Simulation summary

Within PBEsol, Y4AsP2Te in Cmmm is found to have a Debye temperature derived from elastic moduli of 366.2 K.
the Ca-Mg-Li compound CaMgLi in I4mm was studied in r2SCAN, where its heat of formation equals -0.04 eV atom⁻¹.
Within WC, the Ta-Nb compound Ta2Nb in I4/mmm is found to have a density of states N(E) averaged over approximately EF ± 0.2 eV of 1.350 states/eV per atom and a ⟨vF⟩ of 5.054 10⁵ m/s.
the Ba-Zn compound Ba2Zn3 in P-3m1 was studied in PET-OMat-S (machine-learned potential), where its heat of formation equals -0.17 eV atom⁻¹.
Within MS-B86bl, the Y-Zn-Ga compound YZnGa in P6_3mc (external pressure of 4 GPa) is found to have a calculated E_gap of 0.00 eV.
Within PBEsol, TiHfV2N4 in P3m1 (remark: without LO-TO splitting) is found to have a highest optical phonon frequency at Γ of 696 cm^-1.
Within r2SCAN, the Mg-Sc-Y compound MgScY in I4mm is found to have a volume per atom of 26.8 Å³ per atom.
strontium rhodium phosphide (SrRhP) in P-6m2 was studied in HISS, where its density of states N(E) averaged over approximately EF ± 0.2 eV equals 0.653 states/eV per atom.
Within HSE06, lead bismuth fluoride (PbBiF5) in C2/c is found to have a calculated E_gap of 4.70 eV.
SbS2 in C2/m (-1% equibiaxial strain in (001)) was studied in r2SCAN+rVV10+SOC, where its strain energy per atom equals 1.446 meV per atom and its avg. in-plane stress (+ = tension) equals -1.008 GPa.
Within LDA, calcium silver zinc silicide (CaAgZnSi2) in I-4m2 (+1.5% equibiaxial strain in (001)) (remark: without LO-TO splitting) is found to have a highest optical phonon frequency at Γ of 469 cm^-1.
Within HSE12, hcp lutecium (remark: without LO-TO splitting) is found to have a highest optical phonon frequency at Γ of 124 cm^-1.
Within PBEsol, BiGaSO6 in P312 is found to have a lowest ω_opt(Γ) (< 0 if imaginary) of 85.54 cm^-1, a mean clamped-ion dielectric constant of 5.225, a n∞ (orientational average) of 2.286 and an optical birefringence (extraordinary minus ordinary) of 0.060.
chalcopyrite zinc silicon nitride was studied in HSE06 (remark: without LO-TO splitting), where its highest optical phonon frequency at Γ equals 903 cm^-1.
the Hf-Mo-Sn compound HfMoSn in I4mm was studied in OFR2, where its volume per atom equals 18.9 Å³ per atom.
the W-Ag compound WAg5 in R32 was studied in HISS, where its calculated E_gap equals 0.00 eV.